La8Zn (I4/mmm) by r2SCAN → average QTAIM charge of La 0.15 e, average QTAIM charge of Zn -1.23 e
MgRhPtIn (F-43m) by r2SCAN → average QTAIM charge of Mg 1.62 e, average QTAIM charge of Rh -0.88 e, average QTAIM charge of Pt -1.44 e, average QTAIM charge of In 0.70 e
C4H14Cl4HgN2 (P21/c) by r²SCAN+rVV10 → average QTAIM charge of N -1.13 e, average QTAIM charge of H 0.23 e, average QTAIM charge of Hg 0.92 e, average QTAIM charge of C 0.15 e, average QTAIM charge of Cl -0.63 e
CeAg3Cl7 (Cm) by r²SCAN+rVV10 → average QTAIM charge of Ag 0.65 e, average QTAIM charge of Ce 2.21 e, average QTAIM charge of Cl -0.59 e